First-principles data

1. hydroxylated monoclinic ZrO2(-111), with 4.5 bridging OH per nm², surface Zr atom (bonded to 6 O, and to O of the adsorbate; 1.2 Å below the adsorbate-free surface's top heavy atom) beside reacted EtCOOH (split into C3H5O2 (on Zr) and H (on O)), coverage 0.75 per nm²: r2SCAN on r2SCAN+rVV10 geometries (remark: other products may be lower) ground-state QTAIM charge of Zr 2.69 e, Bader charge of Zr with the core hole (hole charge included) 2.73 e